Calculations on Al_As in zincblende aluminum arsenide (M_tot = 2 μ_B at q = +2, M_tot = 3 μ_B at q = +1) with HISS (remark: one charge is never the lowest (negative U); such values missed their lab check) yield a Franck–Condon relaxation energy in charge state +2 after a vertical transition from charge state +1 of 0.47 eV, a Huang–Rhys factor S for relaxation in charge state +2 from the geometry of charge state +1 of 27, an effective vibrational quantum ħΩ at charge +2 along the generalized coordinate Q between charge states +2 and +1 of 17 meV, a Franck–Condon relaxation energy in charge state +1 after a vertical transition from charge state +2 of 1.00 eV, a Huang–Rhys factor S for relaxation in charge state +1 from the geometry of charge state +2 of 29 and an effective vibrational quantum ħΩ at charge +1 along the generalized coordinate Q between charge states +2 and +1 of 34 meV.
With ωB97M-V/SMD//B3LYP-D4, we obtain for HBr attack on a MoO₂(OH)-OMoO₂OH cluster representing MoO₃ with Mo–O bond rupture in aqueous medium (reactants plus 3 explicit H2O, preformed etchant complex conc. 1 M, incoming group attaches to the metal first) (remark: this method missed its lab check; the change with temperature is unreliable; the vibrations don't confirm a saddle; the metal has fewer neighbors than in many solids, so may react far more easily than its film; the metal may hold too few waters; ωB97M-V's barriers on metals are below measured ones; forms with a further bridge, which can be much lower, were left out) a ΔG‡(80 °C, largest rise from reactants or any earlier minimum) of 46.5 kJ/mol and a lg(k/s⁻¹) per bond from Eyring theory at 80 °C and c(preassociated etchant) = 1 mol/L of 6.0.
Calculations on the decomposition of surface-bound CH₃OH to surface-bound CH₃O and H on Ru(101̄5) with 5.9 coadsorbed C₂H₅ per nm² (1.35 nm² surface supercell) with harmonic transition-state theory on r2SCAN+rVV10//rev-vdW-DF2 (remark: the same calculation in rev-vdW-DF2 missed its lab check on clean surfaces' barriers; the layer has a lower arrangement that the search missed; the search may have missed a lower arrangement of the layer) yield a log10 k_fwd (s⁻¹) at 200 °C of 7.5, a log10 k_fwd (s⁻¹) at 300 °C of 8.5 and a log10 k_fwd (s⁻¹) at 400 °C of 9.1.
With r2SCAN+rVV10, we obtain for one N2 molecule on free-standing monolayer h-BN with a 13-atom hole (the three rings about one B) whose 9 rim atoms each carry one H (remark: r2SCAN+rVV10 missed its lab check on the few such cases measured) an adsorption energy at the physisorption minimum (negative for binding) of -0.133 eV.